At the HSEsol level, BaSrSnTiO6 [F-43m, #216] (remark: doubtful: it includes the strain energy of another functional's geometry) shows a ΔH_mix relative to Ba2SnTiO6 (Fm-3m) and Sr2SnTiO6 (Fm-3m) of 4.648 meV/atom.
According to GGA-PBE, AlGaIn2O6 [R3, #146] has a conduction-band effective mass of 0.21 m₀.
According to GGA-PBEsol, the (11-20) surface of PbSnO2 [R3m] (7.6 Å film) has an ionization potential of 4.68 eV.
According to r²SCAN, Hf2Ti4C3N3 [P1, #1] has an electronic density of states near the Fermi level (within about 0.4 eV) of 0.290 states/eV per atom.